Calculated properties

At the rev-vdW-DF2//r2SCAN+rVV10 level, the removal of one surface atom as SiF4(g) on Si(110) with top-site H termination (one H per top Si atom) and 4.8 F per nm² substituted for H (periodic surface cell, 1.25 nm² in area) (remark: not checked against measurements; an upper bound) shows a removal energy of the most easily removed site found, with surface species providing any ligands of 4.17 eV.